transition-state theory on r2SCAN+rVV10 gives the reaction [C2H3O2]* + Zr(NMe2)4 → NMe2* + [C2H3O2]Zr(NMe2)3* (Zr(NMe2)4 = tetrakis(dimethylamido)zirconium) at a full inhibitor layer of acetic acid (bound by AcOH → C2H3O2* + ½ H2; 5.6 per nm²) on clean (100) surface of TiN (10 Pa gas pressure, 1.78 nm² cell) (remark: not checked against measurements; a higher saddle may lie on the way; an unconfirmed saddle; its electronic state is in doubt; with estimated vibrations) an Arrhenius activation energy for reaction from the adsorbed state (250 °C) of 1.85 eV, a log10(ν / s⁻¹) of the reaction out of the adsorbed state at 250 °C of 7.4, a log10 k$_{fwd}$ (k$_{fwd}$ in s⁻¹, adsorbed reactant) at 250 °C of -10.4 and a base-10 logarithm of the per-site forward rate in s⁻¹ at 250 °C, assuming no reverse reaction of -21.0.
PBEsol predicts that the band of the O-H stretch of weakly hydrogen-bonded OH bonded to Si (the lower in wavenumber of 2 such; one mode per cell) at the reacting site before the step O-HfCl3* + N2H4 → O-HfCl2(NHNH2)* + HCl (earlier: HfCl4 binds at O-H and loses Cl as HCl) on hydroxylated (101) face of α-cristobalite SiO$_2$ with 4.9 OH nm⁻² present as single silanols (cell covering 1.6 square nanometres) has an average length of the stretching bonds of 0.985 angstrom.
B2GP-PLYP-D3(BJ)//ωB97X-D3(BJ) predicts that gaseous Mo(NtBu)H⁺ (triplet, cation of: (tert-butylimido)hydridomolybdenum) (remark: the singlet is spin-contaminated, so the true gap is probably about twice this; spin-contaminated) has a singlet–triplet electronic energy gap (E$_S$ − E$_T$) of 0.01 eV.
B3LYP-D4/C-PCM gives the first transition state in the aqueous cleavage of the Nb-N bond of NbO(OH)2-NHNbO(OH)2 (a cluster model of the oxidised surface of a nitride of Nb) by H2O2 (keeping its O-O bond) (3 further explicit waters, etchant at 1 mol/L, a path on which the metal first binds the new group; at this point: Nb-O forms) a niobium–nitrogen separation along the bond to the leaving group of 2.260 angstrom, a magnitude of the imaginary vibrational frequency of 83 cm^-1, a bond-forming Nb–O distance of 3.215 angstrom and an angle θ between the incipient bond and the bond to the leaving group (LG) of 94 degrees.